Computed values

r2SCAN+D4 gives disilyl telluride (Pnn2) a calculated direct gap Eg^dir of 3.58 eV.

DFT (PBEsol) predicts that NbFe₄Al₅ (C2/m) has a total magnetic moment per atom of 0.00 Bohr magnetons per atom.

r2SCAN+rVV10 gives K2NaTlBi2 (Ibam) a total magnetic moment per atom of 0.00 Bohr magnetons per atom.

r2SCAN+rVV10 predicts that scheelite-type potassium pertechnetate has a calculated bandgap energy of 3.66 eV.

r2SCAN meta-GGA predicts that EuTiBO₅ (C2/c) has a calculated direct gap Eg^dir of 0.63 eV.

DFT (PBE) gives CaIr₂O₆ (P3̄1m) a formation energy from the elements of -1.26 eV atom⁻¹.

r2SCAN meta-GGA gives Y₂Pt₉Ga₈ (R3̄m) a theoretical density of 12.99 g/cm3, a cohesive energy (E_coh) of 5.13 eV atom⁻¹ and a density of states at the Fermi level of 0.44 per eV per atom.

r2SCAN meta-GGA gives Ag2SnF6 (P-31m) a total magnetic moment per atom of 0.00 Bohr magnetons per atom.

r2SCAN meta-GGA gives Na₂NiO₂ (Immm) (ISPIN = 1) a theoretical density of 3.74 g/cm3 and a cohesive energy (E_coh) of 3.88 eV atom⁻¹.

r2SCAN meta-GGA predicts that CaPdZn (Pnma) has a mean atomic volume of 19.9 Å^3/atom.

DFT (PBE) gives EuB₂C₂ (I4/mcm) a modulus of elasticity in shear of 105 GPa and an elastic modulus of 253 GPa.

HSE06 hybrid DFT gives La₂Al₃I₁₂Br₃ (R3) a calculated bandgap energy of 3.89 eV.